Calculated properties

Sr2MnO3 (Immm), -0.5% uniaxial strain along [010] by LDA → net spin moment 0.56 μ_B/atom